Simulation summary

tetragonal Sn2CdMgP4 (space group I-4) by DFT-LDA → E_f -0.2 eV/atom
tetragonal Pt2Y2La2O (space group I4/mmm) by DFT (PBEsol) → E_f -1.6 eV/atom
ScPd2AgGa2 (space group P-3m1) by DFT (PBEsol) → E_f -0.6 eV/atom
InGa3As2Sb2 (space group Amm2) by AM05 → E_f -0.2 eV/atom
rhombohedral Ga3Al2CuO8 (space group R3m) by DFT-LDA (remark: doubtful: it includes the strain energy of another functional's geometry) → E_f -2.3 eV/atom
tetragonal ZnAgSr (space group P4/nmm) by HSE06 hybrid DFT (remark: doubtful: it includes the strain energy of another functional's geometry) → E_f -0.2 eV/atom
cubic BiAg3Se4 (space group P-43m) by DFT (PBEsol) → E_f 0.0 eV/atom
tetragonal Al3Co2Ru (space group P4/mmm) by AM05 → E_f -0.6 eV/atom
hexagonal Zr3C2As (space group P63/mmc) by PET-OMat-S (machine-learned potential) → E_f -1.0 eV/atom
monoclinic HgMg5O6 (space group C2/m) by BEEF-vdW → E_f -2.3 eV/atom
rhombohedral LiLuSSe (space group R-3m) by r2SCAN meta-GGA → E_f -1.9 eV/atom
monoclinic ZnCdSi2Sb2P2 (space group C2) by AM05 → E_f 0.0 eV/atom